formula, space group, method, remark, net magnetic moment [μB/atom], expt.
orthorhombic Ca2O4Pt, Pbam, GGA-PBE, -, 0.0, -
tetragonal Ba2CoFe2O7, P-42_1m, r2SCAN+U, -, 0.4, -
monoclinic GdI2 (gadolinium(II) iodide), P2/c, r2SCAN+rVV10, -, 0.0, GdI2 (P63/mmc): saturation moment per atom 2.44 μB (bulk)
Cs13Fe2O5, P321, r²SCAN, -, 0.0, -
tetragonal CoCsI4Na, I-4, HSE06, -, 0.4, -
Pt2Au7In3, P4/mmm, r²SCAN, -, 0.0, -
monoclinic Nb2Se3, P2_1/m, r²SCAN, -, 0.0, -
orthorhombic BeMgMnO4, Pnma, r2SCAN+U, the magnetic order is undecided, 0.4, -
cubic H9Zr8, Fm-3m, r²SCAN, -, 0.0, -
NCl5, R3m, r2SCAN+D4, -, 0.0, -
tetragonal Au2Ge2Y, I4/mmm, r²SCAN, -, 0.0, -
rhombohedral Cu3K2O6Rh, R-3m, r²SCAN, the magnetic order is undecided, 0.2, -
beta-lead orthophosphate, -, r²SCAN, -, 0.0, -
rhombohedral RbSe2Sm, R-3m, r2SCAN+rVV10, 4f moments left out, 0.0, -
tetragonal H10K4Li2Sm3, I4/mmm, GGA-PBE, 4f moments left out, 0.0, -
orthorhombic Al2LaNi, Cmmm, r²SCAN, -, 0.0, -
tetragonal CsMgSb2Sc, I-4m2, r²SCAN, -, 0.0, -
LiLuSe2, P4/mmm, HSE06, -, 0.0, -
monoclinic CdSiTe3, C2/m, r2SCAN+rVV10, -, 0.0, -
tetragonal HoLiO2, I4_1/amd, r²SCAN, 4f moments left out, 0.0, -
RbAuBr4, P21/c, GGA-PBEsol, -, 0.0, -
monoclinic CsFe2NaS4, P2_1, r²SCAN, -, 0.0, -
tetragonal Dy2Ge2Mg, P4/mbm, r²SCAN, 4f moments left out, 0.0, -
orthorhombic Al2BeSb2Te, Imm2, HSEsol, -, 0.0, -
monoclinic OTi9, Cm, GGA-PBE, -, 0.0, -
monoclinic Ac2MnMoO6, P2_1/c, r²SCAN, -, 0.3, -
Sr2FeWO6, P21/c, r²SCAN, -, 0.4, -
tetragonal Cl2CsLi, P4/nmm, r2SCAN0, -, 0.0, -
hexagonal CsNb3Se6, P6_322, r²SCAN, -, 0.0, -
monoclinic Cl4CsHgLi, P2, HSEsol, -, 0.0, -
tetragonal LiO6OsW, P-42_1m, r²SCAN, -, 0.0, -
ZnMnTc2O6, R3, r2SCAN+U, -, 0.5, -